Task: estimate the PBEsol result for NaVO2 (space group R-3m) (on the lattice of NaCrO2).
Answer: theoretical band gap Eg 0.00 eV

Q: What does PBE0 give for ordered AlAs0.25P0.75 (space group P-43m) (under biaxial strain of +1.5% in the (111) plane, other dimensions fixed)?
A: The theoretical band gap Eg is 2.65 eV.

Task: estimate the PBEsol result for AlInCdO4 (space group R3m).
Answer: theoretical band gap Eg 0.86 eV

Task: estimate the PBE0@PBE result for ZrHfSrBaO6 (space group P4/nmm).
Answer: theoretical band gap Eg 5.97 eV